Calculated properties

Compound  Symmetry  Theory  Remark  Top optical phonon [cm-1]
Pt4Pd3In  I4/mmm  DFT (PBEsol)  without LO-TO splitting  207